DFT results

PBEsol predicts that BaGeAs2O8 (No. 12) (-2% biaxial strain in the (001) plane) (remark: without LO-TO splitting) has a maximum zone-center phonon frequency (no LO-TO splitting) of 907 cm^-1.